GGA-PBEsol predicts that CuCoSnSe4 [Imma, No. 74] (+1% biaxial strain parallel to (001)) has a volume of 20.5 Å³/atom.